Simulation summary

## Nb₂TaMg₃N₆ in C2/m
DFT-HSE06 results
remark: doubtful: it includes the strain energy of another functional's geometry
MgTaN₂–MgNbN₂ mixing energy (R-3m endmembers as reference): -4.930 meV/atom